First-principles data

Compound, Symmetry, System, Functional, Remark, Result
HfO2, -, "V(Hf)-mediated Ta(Hf) diffusion, monoclinic, triply negative", RPA+ on HSE06's orbitals, this method missed its lab check, [0 0 1] migration barrier 3.60 eV
Al5O12Y3, Ia-3d, "Ta(i) migration, garnet, net charge +5", HSE06, "In r2SCAN a form with the displaced host atom further from the guest, or the host further rearranged, lies up to 0.5 eV below the lowest compact form", energy barrier for three-dimensional migration 2.08 eV
MoS2, -, "N migration by the interstitial mechanism, bulk 2H, charge 0, unpaired electrons: 1", CCSD(T) embedded in RPA+, "The program warned of gap_may_close and lost_moment; The program warned of embedding_orbital_count_uncertain, gap_may_close and lost_moment; this method missed its lab check", migration barrier in the (0 0 1) plane 2.47 eV
OZn, P63mc, "Pd(i) migration, wurtzite, singly positive, unpaired electrons: 1", r²SCAN, -, migration barrier in the (0 0 1) plane 0.48 eV; upper-bound estimate of the three-dimensional migration energy barrier 0.58 eV
O3Sc2, -, "Fe(i) migration, bixbyite, triply positive, unpaired electrons: 5", r²SCAN, this method missed its lab check, migration barrier in all three dimensions 1.48 eV
Co, P63/mmc, "V(Co)-mediated Nb(Co) diffusion, hcp", r²SCAN, "In r2SCAN this host's supercell distorts by itself, as its close-packed layers shift by about 0.02 Å into pairs, which gains about 0.3 eV", energy barrier for three-dimensional migration 0.97 eV; energy at the top of the highest solute-atom jump 0.29 eV; diffusion activation energy 2.55 eV
AlAs, -, "Fe(i) migration, zinc-blende, singly positive, unpaired electrons: 3", RPA+ on HSE06's orbitals, -, migration barrier in all three dimensions 0.61 eV
GaSb, -, "Ca(i) migration, zinc-blende, doubly positive", RPA+ on HSE06's orbitals, -, migration barrier in all three dimensions 1.49 eV
BN, F-43m, "V(B)-mediated Be(B) diffusion, zinc-blende, net charge -4", r²SCAN, "The guest and the vacancy have formal charges of one sign, so they may repel, and be kept together only by the definition", energy barrier for three-dimensional migration 3.52 eV; energy at the top of the highest solute-atom jump 2.48 eV
TiO2, -, "Ar migration by the interstitial mechanism, anatase, charge 0", r²SCAN, this method missed its lab check, migration barrier in all three dimensions 0.58 eV
AsGa, -, "Al(i) migration, zinc-blende, singly positive", RPA+ on HSE06's orbitals, -, migration barrier in all three dimensions 1.43 eV
AlLaO3, -, "V(O)-mediated N(O) diffusion, rhombohedral, singly positive", RPA+ on r²SCAN's orbitals, this method missed its lab check, migration barrier in all three dimensions 1.42 eV